Computed values

amorphous InGaZnO4, Ga atom (bonded to 4 O; 3.55 Å from the defect) at an O vacancy (charge 0; the missing O was bonded to 3 In and 1 Zn; nearest metals In at 1.7 Å, Zn at 1.7 Å, In at 2.3 Å, In at 2.6 Å and Ga at 3.6 Å) by DFT-r2SCAN (remark: not checked against measurements; a learned potential made the glass; with the core hole its sign may differ) -> Ga 1s BE shift (initial state only) vs. mean Ga BE of the defect-free film -0.32 eV, Ga 1s binding energy shift in the initial-state approximation, relative to the same atom without the defect 0.10 eV
Pd(acac)2 adsorbed on α-cristobalite SiO2(101) with 4.9 single silanols per nm², non-dissociative adsorption, θ = 0.61 nm⁻² by r²SCAN+rVV10 (remark: this method missed its lab check) -> adsorption energy, defined as E(adsorbate/surface) − E(surface) − E(free adsorbate) -1.55 eV